Calculated properties

amorphous 2:1:1 indium-gallium-zinc oxide, In atom (bonded to 6 O; 3.85 Å from the defect) at interstitial H (charge -1; as H on metal; nearest metals In at 1.8 Å, Zn at 2.0 Å, In at 2.8 Å, In at 2.9 Å and Ga at 2.9 Å) by r2SCAN meta-GGA (remark: not checked against measurements; a learned potential made the glass; usually not the lowest form at this charge; without the cell's charged background, about 0.2 eV higher per unit of positive charge; with the core hole its sign may differ) => In 1s binding energy shift in the initial-state approximation, relative to the In mean in the pristine film -0.48 eV, initial-state In 1s core-level binding energy shift relative to the same atom in the defect-free structure -0.04 eV
non-crystalline InGaZnO4, O atom (bonded to 1 In, 1 Ga and 2 Zn at 1.99 to 2.23 Å), defect-free, quenched sample 7 by HSE06 on r2SCAN geometries (remark: such values missed their lab check; a learned potential made the glass) => ¹⁷O quadrupole coupling constant (C_Q) 1.71 MHz
bare Ru(0001), reaction Hf(NEtMe)4 → Hf(NEtMe)3* + NEtMe* (Hf(NEtMe)4 = tetrakis(ethylmethylamido)hafnium) at a full inhibitor layer of acetylacetone (enol) (bound by Hacac → C5H7O2* + ½ H2; 2.5 per nm²), less one molecule per cell,, 1.57 nm² cell, gas at 10 Pa by transition-state theory on r2SCAN+rVV10 (remark: not checked against measurements; from a constrained structure, not a true saddle; other bonds change too; the product can fall back, so it assumes a further step that takes 1 s; with estimated vibrations) => log10 of the net rate per site in s⁻¹ at 150 °C, ignoring competing reactions -11.6, log10 of the net rate per site in s⁻¹ at 250 °C, ignoring competing reactions -13.3, log10 of the net rate per site in s⁻¹ at 350 °C, ignoring competing reactions -14.4
tetragonal TiBaO3, substitutional C impurity at the O site, on the 2c site with 2 Ti neighbours at a mean 1.99 Å by r2SCAN with HSE06 band edges (remark: the perfect host is probably unstable at 0 K; a charge may not be stable; the host's gap is unsure) => (0/-) CTL above the VBM 2.45 eV, (0/-) CTL below the CBM 0.85 eV, (-/2-) CTL above the VBM 2.49 eV, (-/2-) CTL below the CBM 0.81 eV
gas-phase reaction Co(acac)3 + H2O → Co(OH)(acac)2 + Hacac, acac: acetylacetonato by transition-state theory on ωB97M-V (remark: not checked against measurements; the saddle lies below the separated products; a ground state's spin is unsure; the products need a change of spin; the barrier from the reactants' complex may be much higher) => log10(k′/s⁻¹), with k′ the pseudo-first-order rate constant at 100 Pa co-reactant and 200 °C -9.6, log10(k′/s⁻¹), with k′ the pseudo-first-order rate constant at 100 Pa co-reactant and 300 °C -7.4, log10(k′/s⁻¹), with k′ the pseudo-first-order rate constant at 100 Pa co-reactant and 400 °C -5.9
the gas-phase reaction [Al(SMe)3]2 → 2 Al(SMe)3 by r2SCAN-D4//PBE0-D3(BJ) (remark: not checked against measurements) => dissociation enthalpy at 298 K 170.3 kJ mol⁻¹
gas-phase reaction Ga(NMe2)3 + NH3 → Ga(NH2)(NMe2)2 + HNMe2 by PBE0-D3(BJ) (remark: not checked against measurements; the saddle lies below the separated products; the barrier from the reactants' complex may be much higher) => one-step barrier height in enthalpy at 298 K with respect to the free reactants -9.8 kJ mol⁻¹, S(TS) − ΣS(separated reactants) at 298 K and 1 bar, one step -148 J/(mol K)
Mg-doped monoclinic Hf0.5Zr0.5O2 (P21/c) with Mg on 9.38% of cation sites and charge-compensating vacancies on 4.69% of O sites, stress-free, one quasi-random Zr15Hf14Mg3O61 cell by r2SCAN+rVV10 => mean Bader net atomic charge on magnesium 1.77 e, mean Bader net atomic charge on hafnium 2.71 e, mean Bader net atomic charge on zirconium 2.68 e, mean Bader net atomic charge on oxygen -1.37 e
TaN [No. 187], WC-type structure, under a constant hydrostatic pressure of 8 GPa, in tension along [2-1-10], other stresses relaxed, stress and strain counted from the hydrostatic state by GGA-PBEsol => true stress in tension at 26.2% strain 66.0 GPa, true stress in tension at 27.5% strain 60.5 GPa
amorphous SiO2 surface at a coverage of 4.1 OH per nm², C atom (in C2H5Al; bonded to 2 H, C and Al) of the adsorbed product of the step O-H* + O-AlEt2* → (O)2AlEt* + C2H6 (earlier: AlEt3 monomer binds at O-H and loses Et as C2H6), coverage 0.69 per nm² by r2SCAN on r2SCAN+rVV10 geometries (remark: one small patch, and a learned potential made the glass; the surface is metastable, as it has a lower form; the product may have lower forms) => ground-state q_Bader(C) -0.70 e, q_Bader(C) with the core hole (hole charge included) -1.36 e, number of electrons gained by the adsorbate on core-hole formation from Bader analysis, which overestimates the charge transfer 0.11
an interstitial O2 molecule in amorphous In-Ga-Zn oxide (In:Ga:Zn = 1:3:2), charge -1, as a superoxide ion, with O bonded to Ga at 1.99 Å, and O bonded to Zn at 2.25 Å by r2SCAN meta-GGA (remark: a learned potential made the glass) => interatomic distance in the O–O bond 1.338 Å, highest harmonic LVM wavenumber of the defect in a rigid host 1145 cm⁻¹, Bader charge averaged over those O atoms -0.41 e
m-ZrO2(-111) hydroxylated with 4.5 bridging OH nm⁻², H2 adsorbed on a full inhibitor layer of butanal (bound by butanal + H* → C4H9O*; 3.0 per nm²), 1.33 nm² cell, gas at 10 Pa by transition-state theory on HSE06-D3(BJ)//r2SCAN+rVV10 (remark: r2SCAN+rVV10 missed its lab check on layers' densities and losses; the reference surface relaxed to a lower form) => lg θeq for molecular adsorption at 250 °C, with no reactions considered -7.9
Ta2Si [No. 140], exchange of a host Ta atom with a neighboring Ta vacancy, 3.26 Å jump with fractional vector 0.5, 0.17, 0 by LAK + a wind-force scattering model (remark: the same calculation in r2SCAN missed its lab check; its sign is often wrong in transition metals) => wind effective valence times resistivity, K, with the current parallel to the atomic jump (negative sign for a wind force along the electron flow) -30 uOhm cm
hydroxylated hexagonal La2O3(0001) surface with 10.0 OH/nm², reaction O-H* + O-Hf(NMe2)3* → (O)2Hf(NMe2)2* + HNMe2 (later ligand exchange; following O-H* + Hf(NMe2)4 → O-Hf(NMe2)3* + HNMe2; the grafted Hf is bonded to one O and two OH of the surface), 1.20 nm² cell by RPBE//r2SCAN+rVV10 (remark: not checked against measurements) => reaction energy to the separated products -0.93 eV, reaction energy, final state = products on the surface before desorption -0.63 eV, energy required to desorb the gaseous product -0.30 eV
one Ca atom on unsupported monolayer h-BN with a four-atom pore (one B and its three neighbours missing) by r2SCAN+rVV10 (remark: this method missed its lab check) => binding energy at the global-minimum site with respect to the free atom, positive if bound 1.52 eV, transition-state energy for penetration relative to the free atom -1.15 eV, energy change on moving one Ca atom from the bulk to its most stable site 0.71 eV, transition-state energy of through-layer migration, bulk calcium as reference 1.09 eV, energy change from an adatom on the pristine sheet to the most stable site -1.33 eV, saddle-point energy for permeation through the sheet, relative to an adatom on the pristine sheet -0.95 eV
α-Si3N4, K interstitial defect, with the pure elements as reservoirs by r2SCAN with HSE06 band edges (remark: a lower state may be missing; not checked against measurements) => formation energy for EF in the middle of the band gap 0.74 eV, most stable charge state with the Fermi level at midgap 1 e